First-principles data

r2SCAN run on CrPt8Ga2 (C2/m) finished: per-atom electron population of the occupied Ga(4p) states = 2.2, gallium 4p band centre (filled states only, Fermi level at zero) = -4.88 eV
r²SCAN+rVV10 run on (H3O)F (Pnma) finished: per-atom electron population of the occupied O(2p) states = 5.0, centre of gravity of the occupied O 2p states with respect to the top of the valence band = -3.61 eV, per-atom electron population of the occupied H(1s) states = 0.4, centre of gravity of the occupied H 1s states with respect to the top of the valence band = -6.10 eV, per-atom electron population of the occupied F(2p) states = 5.6, centre of gravity of the occupied F 2p states with respect to the top of the valence band = -0.90 eV